Computed values

crystal & system & functional & ²⁷Al nuclear quadrupole coupling constant (NQCC) [MHz] & local spin population from Voronoi analysis [electrons] \\
\hline
alpha-Al$_{2}$O$_{3}$ & complex formed by Mg incorporated on the Al sublattice and Mg incorporated on the Al sublattice ($\mathrm{Mg_{Al}}$–$\mathrm{Mg_{Al}}$), charge -1, spin 1/2, about C1 symmetry, nucleus: Al with 6 O at 1.83 to 2.01 Å, 1.83 Å from the atom with the most spin & DD-PBE0 on HSE06 geometries & 2.76 & -0.008 \\
AlN & complex formed by C incorporated on the N sublattice and O incorporated on the N sublattice ($\mathrm{C_{N}}$–$\mathrm{O_{N}}$), charge +1, spin 1/2, about C1 symmetry, nucleus: Al with 3 N at 1.87 to 1.91 Å and 1 C at 1.95 Å, 1.95 Å from the atom with the most spin & r2SCAN on HSE06 geometries & 3.72 & 0.025 \\